Calculated properties

We ran TASK on a Si vacancy with added 2 H near the interface of HfO2/SiO2 on Si(001) (3.0 Å into the Si from interface 1, the upper (001) face of Si against SiO2) (remark: one site in one model; one charge is only metastable; the same calculation in HSE06 missed its lab check) and found that its Et − Ev (+1/0), Si is -0.27 eV and its Et − Ev (-1/-2), Si is 1.45 eV.
When an O vacancy near the interface of nitrided SiO2 on Si(001) (2.7 Å into the amorphous SiO2 from interface 1, at a site bonded to 2 Si) is calculated with HSE06 hybrid DFT (remark: one site in one model; one charge is only metastable; this method missed its lab check), the Et − Ev (+2/+1), Si is -1.21 eV, the trap level depth Ec − Et for the +2/+1 transition, relative to Ec of silicon is 2.34 eV, the thermodynamic transition level ε(+2/+1) relative to the valence band maximum of amorphous SiO2 is 2.59 eV, the EC − Et (+2/+1, a-SiO2) is 4.89 eV, the Et − Ev (+2/0), Si is -1.40 eV and the trap level depth Ec − Et for the +2/0 transition, relative to Ec of silicon is 2.53 eV.
When a regular Si-Si bond with added 2 F near the interface of Si4O5N2 on Si(001) (0.1 Å into the amorphous Si4O5N2 from interface 2) is calculated with TASK (remark: one site in one model; one charge is only metastable; the same calculation in HSE06 missed its lab check), the Et − Ev (+2/0), Si is -0.95 eV.
When a vacant Si site near the boundary between Si2N2O and a Si(001) substrate (3.5 Å into the Si from interface 1) is calculated with HISS (remark: one site in one model; one charge is only metastable; a nearby site is lower; a lower state of another sort isn't counted; a broken-symmetry spin state; the same calculation in HSE06 missed its lab check), the Et − Ev (+2/+1), Si is -0.19 eV and the Et − Ev (-1/-2), Si is 1.47 eV.
We ran TASK on a V_Si–H complex near the interface of Si3N4 on Si(001) (1.2 Å into the Si from interface 1) (remark: one site in one model; one charge is only metastable; the passivant doesn't stay bonded at the defect; includes a wider rearrangement of the stack; its rebonding leaves an atom further out short of a bond; its depth differs with its charge; the same calculation in HSE06 missed its lab check) and found that its Et − Ev (+1/-1), Si is -0.70 eV and its Et − Ev (0/-1), Si is -1.45 eV.
When an O vacancy near the HfO2-on-Si(001) interface after F addition to the defect (1.1 Å into the amorphous HfO2 from interface 1, the upper (001) face of Si against HfO2) is calculated with TASK (remark: one site in one model; includes a wider rearrangement of the stack; the same calculation in HSE06 missed its lab check), the Et − Ev (+1/-1), Si is 0.98 eV.